Calculated properties

[SevenNet-l3i5 (machine-learned potential)] tetragonal Ag₄Ca₃BaSe₂Te₂F₄ (space group I4mm): modulus of rigidity (Hill average) = 19.08 GPa, Young's modulus E in the Hill approximation = 50.65 GPa, largest normal-mode wavenumber at the simulation cell's Brillouin-zone center = 313.5 1/cm, enthalpy of mixing ΔH_mix from the P4mm end members Ba₂Ag₂SeTeF₂ and Ca₂Ag₂SeTeF₂ = 11.56 meV per atom, Poisson's ratio (Hill) = 0.327, longitudinal acoustic velocity (polycrystalline average) = 3.608 km/s
[HSE12] IrCuS₂, slab cut parallel to the (112̄0) plane, ≈14-Å-thick layer with the outermost Ir substituted by Ru, indices in the ordered crystal's lattice basis (remark: doubtful: this k-mesh is coarse for a metal): work function = 5.0 eV
[HLE16] cubic CsBH₄(110) surface (space group F4̄3m), 12.8 Å slab: ionization energy = 7.4 eV
[PET-OMat-S (machine-learned potential)] tetragonal CuPt (space group I4₁/amd): volume = 14 Å3/atom
[HSE] tetragonal GaZn₃Pt₄(100) surface (space group I4/mmm), 10.0 Å slab: calculated bandgap = 0.0 eV
[GGA-PBEsol] Ba2Al7Ge (space group P-4m2), neutral Ge vacancy, 40-atom cell, from the pure elements: E_form = 1.3 eV
[vdW-DF3-opt1] orthorhombic Nb₂Hf₂CN₂ (space group Imm2): calculated bandgap = 0.0 eV
[r²SCAN] monoclinic Sn₅MgTe₆ (space group C2/m), gallium at the tin position (site 2 of 3), 1 in every 15 substituted (remark: doubtful): substitutional energy = 0.3 eV
[r²SCAN] tetragonal Co₂SrGeP(100) surface (space group I4mm), 5.7 Å slab: average nearest-neighbor distance = 2.367 Å, slab thickness d between the centres of the outermost atoms = 4.567 Å, minimum distance between any two atoms = 2.073 Å
[PET-OMat-S (machine-learned potential)] orthorhombic Ni₃Mo₄ (space group Cmmm), manganese at the molybdenum position (15-fold site), 1 in every 16 substituted: substitutional energy = 0.2 eV
[DFT-LDA] Li3BiO4 (space group I-43m): calculated bandgap = 1.3 eV
[HSE] CuAg3Zn2Sn2S8 (space group P1) (remark: doubtful: it includes the strain energy of another functional's geometry): enthalpy of mixing ΔH_mix from the Pmc21 end members Cu₂ZnSnS₄ and Ag₂ZnSnS₄ = 5.862 meV per atom